Computed values

According to HSE06, Ba₂SmRuO₆ in No. 225 (remark: 4f levels left out) has a calculated lowest direct bandgap of 2.40 eV.